Calculated properties

Compound	System	Theory	Remark	Initial-state part of the O 1s shift (relative to the substrate's own line) [eV]
α-cristobalite SiO₂(101) slab with single (Q3) silanols at a coverage of 4.9 nm⁻²	O atom (in C4H10AlO4; bonded to 2 O) of the adsorbed product of the step O-AlMe(OiPr)* + O3 → O-Al(OiPr)(OOOMe)* (earlier: AlMe2(OiPr) monomer binds at O-H and loses Me as CH4), adsorption density 0.61 nm⁻²	r2SCAN ΔSCF on r2SCAN+rVV10 geometries	its lab check passed, but had no case like this; the product may have lower forms	3.13